First-principles data

mBEEF run on Sr3Ta2O8 [R-3m, rhombohedral] finished: V/N = 16 Å³ per atom